First-principles data

sapphire (alumina), C at the O position (CO), with the pure elements as reservoirs | HSE06 hybrid DFT (remark: not checked against measurements) | formation energy with Fermi level at valence band top (charge +5): -2.24 eV
amorphous In-Ga-Zn oxide (In:Ga:Zn = 5:1:6), In atom (with a share of the trapped electrons; neighbours O at 2.09, 2.09, 2.20 and 2.47 Å; nearest metal Zn at 2.66 Å; 1.92 Å from the defect) at an O vacancy holding one H (charge -1; as H on metal; the missing O was bonded to 2 In and 2 Zn; nearest metals Zn at 1.8 Å, In at 1.9 Å, In at 1.9 Å, Zn at 2.5 Å and Zn at 3.1 Å) | LAK ΔSCF on r2SCAN geometries (remark: not checked against measurements; a learned potential made the glass; the structure isn't a minimum in HSE06; metals trap two of the electrons, and in HSE06 such forms are almost never as stable as charge +1; without the cell's charged background, about 0.2 eV higher per unit of positive charge) | core-level In 3d binding-energy shift (relative to its element's mean in the defect-free film): 0.05 eV
In4AsP3 (space group #215), Fe at an interstitial site (Fe_i), an ordered alloy | DD-RSH-CAM (remark: this charge state isn't settled) | distance from the Fe atom to its nearest neighbour, P (charge +2): 2.47 Å
HZO (space group #7), Al–vacancy complex (AlZr–VO), polar orthorhombic phase, Hf and Zr in alternate (001) planes, charge 0, spin 1/2, on the O site with 2 Hf and 2 Zr at a mean 2.19 Å, about C1 symmetry, nucleus: Al with 6 O at 1.90 to 2.14 Å, part of the defect, 3.8 Å from the atom with the most spin | r2SCAN on HSE06 geometries | quadrupole coupling eQVzz/h of ²⁷Al: -4.07 MHz | net spin on the atom (in its Voronoi cell): 0.002 electrons
aluminum nitride (space group #186), ordered substitutional alloy with Bi occupying 1/8 of the N sites, wurtzite structure, neutral Al8N7Bi cell of symmetry P3m1, in shear on (10-10) along [-12-10], other stresses relaxed | DFT (PBEsol) | true shear stress (at 19.2% shear strain): 8.15 GPa | true shear stress (at 20.1% shear strain): 7.99 GPa
Zn_n cluster (n = 6) adsorbed on a 1T-phase HfS2 monolayer, lowest form found, unreacted with the surface | r2SCAN+rVV10 (remark: this method missed its lab check; a larger cell may hold a lower, longer shape) | binding energy per atom against isolated adatoms (positive if bound): 0.65 eV | energy to detach one atom as an isolated adatom: 0.86 eV | energy per atom relative to the bulk metal: 0.86 eV | binding energy per atom against free atoms (positive if bound): 0.83 eV | energy to split into adsorbed clusters of 4 and 2 atoms: 1.09 eV | energy to split into adsorbed clusters of 3 and 3 atoms: 0.62 eV
YF3(010) surface, top Y atom (originally bonded to 8 F) carrying 3 Br (the surface has 3 F fewer), 1.66 nm² cell | r2SCAN+rVV10 | Bader charge of the Y atom: 2.34 e | total Bader charge of the ligands: -2.13 e | outward displacement of the Y atom: 0.01 Å | length of the Y atom's shortest bond to the surface: 2.25 Å | number of the Y atom's remaining bonds to the surface: 6
aqueous oxidation of the Si-Si bond of Si(OH)3-SiH2PH2 (a cluster model of phosphorus-doped silicon) by peracetic acid, 3 further explicit waters, etchant at 1 mol/L, multistep oxidation | PBE0-D3(BJ)/SMD//B3LYP-D4 (remark: this method missed its lab check; in ωB97M-V/SMD it lies below a neighboring minimum, so is no barrier from that side) | Gibbs energy of the second transition state relative to the separated reactants (H transfer, 25 °C): 50.9 kJ/mol
interstitial O near the interface of SiO2 on the polar faces of 4H-SiC, 4.6 Å into the 4H-SiC from interface 1, the Si face, (0001), of 4H-SiC against SiO2, bonded to 1 C + 1 Si at charge 0, bonded to 3 Si at charge -2, Fermi level at the VBM of 4H-SiC, against O2 molecules | r2SCAN meta-GGA (remark: one site in one model; not checked against measurements) | formation energy (charge 0): 0.35 eV | formation energy (charge -2): 5.26 eV
a shorted capacitor of wurtzite Zn0.67Mg0.33O (0001) between Ti(0001) electrodes, 8 cation planes thick, ordered alloy with zigzag chains of the rarer cation, hcp Ti strained to fit the film, single domain | RPBE on r2SCAN+rVV10 geometries (remark: the same calculation in r2SCAN+rVV10 missed its lab check; an electrode reconstructed; an interface reacted; a band edge is near the Fermi level in r2SCAN+rVV10, so carriers may spill into the film; includes any change in the interface's bonding) | change in the electron barrier on polarization switching (pointing away from the electrode minus toward it): -0.23 eV
clean C54-TiSi2(001), O atom (bonded to C, and to Si and Ti of the surface) of intact adsorbed HCHO, coverage 0.64 per nm² | RPBE ΔSCF on r2SCAN+rVV10 geometries (remark: not checked against measurements; the thin slab distorts; the surface is metastable, as it has a lower form) | core-level O 1s binding-energy shift (relative to O bonded to C in gaseous HCHO, after adding the adsorbate-free surface's work function): -3.89 eV
InGaZnO4 in a low-density amorphous state at 4.75 g/cm³, O atom (bonded to 2 In and 1 Ga; 3.50 Å from the defect) at an O vacancy with one H 4.3 Å away (charge +1; as H on metal; the missing O was bonded to 2 In and 1 Ga; the metals nearest to the vacant site are Ga at 1.9 Å, In at 2.4 Å, In at 2.9 Å, Zn at 3.3 Å and Zn at 4.0 Å) | HSE06 on r2SCAN geometries (remark: such values missed their lab check; a learned potential made the glass) | quadrupole coupling C_Q of ¹⁷O: 5.31 MHz
β-Si3N4(0001) surface with NH2 and NH densities of 6.0 and 6.0 nm⁻², then with 0.7 nm⁻² of HCl added, recoil ejection of Si(NH3) from the surface, kick along the outward normal to the group Si(NH3) as a whole, which has 3 Si-N bonds to the surface and whose Si lies 2.70 Å below the highest atom, 1.50 nm² cell at 0 K | r2SCAN+rVV10 on r2SCAN geometries (remark: not checked against measurements) | frozen-atom removal energy (to take neutral Si(NH3) far away with every atom frozen): 16.14 eV
a-Si2N2O (1.7 NH2 nm⁻², 3.4 OH nm⁻², 3.4 NH nm⁻²), etch step (*NH)2(*O)Si(OH) + H2O(g) + H2O(g) → (*NH)(*O)Si(OH)2 + *NH2 + H2O(g) (H2O breaking the Si-N back bond, with a second H2O as the proton's relay), at the Si that starts bonded to O at 1.62, O at 1.66, N at 1.70 and N at 1.73 Å, whose 1.73 Å bond breaks, 1.18 nm² cell | RPBE//r2SCAN+rVV10 (remark: not checked against measurements; its edge-sharing tetrahedra may be unusually reactive; one patch of a glass that a learned potential made; one site of one small amorphous model; the surface is metastable, as it has a lower form) | reaction energy (from the separated reactants to the separated products): -0.11 eV | reaction energy (from the separated reactants to the adsorbed products, before desorption): -0.32 eV | desorption energy of the gaseous product: 0.22 eV
rhombohedral lanthanum aluminate, Si_i diffusion, path: the lowest for long-range travel, charge 0 | HSE06 hybrid DFT (remark: depends on the cell's size; not checked against measurements) | migration barrier: 1.53 eV
vanadium on Mo's site in free-standing monolayer MoSi2N4 | dielectric-dependent range-separated hybrid r2SCAN (remark: such values missed their lab check) | transition level above valence band (0/-1): 1.00 eV | transition level below conduction band (0/-1): 1.85 eV | transition level relative to the vacuum level (0/-1): -5.03 eV